{"compound": "lithium antimonate", "space_group": "Pnna", "method": "r²SCAN", "clamped-ion dielectric constant ε∞ for polaron modeling": 3.55, "static dielectric constant used in the polaron calculation": 12.1}
{"compound": "SrNdGaO4", "space_group": "Cmcm", "method": "r²SCAN", "clamped-ion dielectric constant ε∞ for polaron modeling": 4.18}